First-principles data

Al₂Lu [Fd3̄m, No. 227], Clᵢ; RPBE + defect scattering theory (remark: not checked against measurements); residual resistivity per atomic percent in the dilute limit 31.6 μΩ cm per at.%
Ru(0001)-(2×2) with 0.25 ML of O in hcp sites, Ga atom (in ClGa; bonded to Cl, and to 3 Ru of the surface) of reacted GaCl3 (split into ClGa (on Ru) and 2 × Cl (on Ru)), adsorbed at a surface density of 0.99 × 10¹⁴ per cm²; RPBE ΔSCF on r²SCAN+rVV10 geometries (remark: its lab check passed, but had no case like this; its calibration, in a metal, may not carry over; other products may be lower); binding energy Eb of the gallium 2p3/2 level with respect to the Fermi energy after calibration to one experimental line 1116.70 eV
atomic H adsorbed on Al-terminated θ-CuAl2(001) precovered with 10.9 F per nm², 1.46 nm² surface supercell; rev-vdW-DF2 (remark: the surface itself rearranges; the layer has a lower arrangement that the search missed; the search may have missed a lower arrangement of the layer; may include a further rebuilding of the surface); net Bader charge of the adsorbate -0.85 e; adsorption-induced work function shift Δφ -0.19 eV; maximum harmonic vibrational wavenumber of the adsorbate 1564 cm-1
W(110) with 0.9 F per nm² on its terrace, etch step *WO2F + *F → WO2F2(g) (the W is an adatom, and takes F from the terrace), 1.13 nm² cell; r²SCAN+rVV10; ZPVE correction to the reaction energy to the isolated products -0.01 eV
m-hafnium dioxide, S_O, O sublattice position coordinated by 3 Hf atoms, mean separation 2.08 Å, total spin magnetization 0 μB (charge state +2), 1 μB (charge state +1); r2SCAN meta-GGA (remark: it has rearranged away from the named sites; one charge is never the lowest (negative U); this method missed its lab check); trap level Et − Ev (+2/+1) 1.57 eV; trap depth Ec − Et (+2/+1) 3.01 eV
amorphous In-Zn oxide (In:Zn = 1:3), O atom (bonded to 2 In and 2 Zn at 2.04 to 2.21 Å), defect-free, quenched sample 2; r²SCAN with semicore states (remark: such values missed their lab check; a learned potential made the glass; the sign means little, as η is near 1); ¹⁷O C_Q -2.78 MHz
silicon (111), monolayer hydrogen-terminated (one H per top Si atom), after 7.8 H per nm² are replaced by chlorine, surface unit cell of 1.15 nm²; r²SCAN+rVV10; pre-modification mean Bader charge of surface Si that becomes bonded to 1 added Cl 0.67 e; q_Si from Bader analysis, averaged over surface Si with 1 bonded added Cl, after modification 0.71 e; ⟨d(Si–Si)⟩ of the intact back bonds before modification for surface Si bonded to 1 of the added Cl atoms 2.346 Å; avg. Si-Si back bond length, modified surface, intact bonds, surface Si with 1 added Cl 2.349 Å
the gas-phase reaction CH3CH2NHCH3 → CH3CH2NH + CH3; CCSD(T)//PBE0-D3(BJ) (remark: not checked against measurements); ΔH_rxn at 298 K 336.5 kJ mol⁻¹
O₂ molecule at an interstitial site in amorphous InGaZnO with an In:Ga:Zn ratio of 1:4:1, adjacent to a void, where the 0 charge state is a spin-triplet O₂ molecule with one O coordinated to Zn at 2.44 Å and the other to no cation; HSE06 (relaxed in HSE06) (remark: a learned potential made the glass; not checked against measurements, and a related check on crystals missed; one site in one model); trap depth Ec − Et (0/-2) 0.99 eV; trap depth Ec − Et (0/-1) 0.70 eV; trap depth Ec − Et (-1/-2) 1.28 eV
ScF3(100) at its fivefold site, ligand transfer F* + SiCl2(CH3)2 → Cl* + SiFCl(CH3)2, which hands Cl to a top Sc atom (originally bonded to 5 F), 1.62 nm² cell; rev-vdW-DF2//r²SCAN+rVV10 (remark: not checked against measurements); adsorption energy before reaction (negative if bound) -0.80 eV; ΔEr from isolated reactants to desorbed products -0.29 eV; ΔE_rxn (separated reactants → adsorbed products, before desorption) -0.86 eV; desorption energy (E_des) of the gas-phase product 0.57 eV
β-Si3N4 [P63/m], Nb on Si's site, net spin 1 μB at charge -2 and 0 μB at charge -3; DD-r²SCAN (remark: one charge is never the lowest (negative U); one vibration describes it poorly; such values missed their lab check); Huang–Rhys factor in charge state -2, starting from the geometry of charge state -3 37; accepting-mode phonon energy ħΩ for charge state -2, along the -2/-3 configuration coordinate 53 meV; Huang–Rhys factor in charge state -3, starting from the geometry of charge state -2 21; accepting-mode phonon energy ħΩ for charge state -3, along the -2/-3 configuration coordinate 42 meV; emission FWHM at 0 K for hole capture in charge state -3 0.45 eV
gas-phase dissociative ionization e⁻ + SiF3(dmae) → SiF3 + dmae⁺ (rearranged) + 2 e⁻, dmae: 2-dimethylaminoethoxo; r²SCAN-D4//ωB97X-D3(BJ) (remark: not checked against measurements); reaction threshold energy from thermochemistry at 0 K 10.31 eV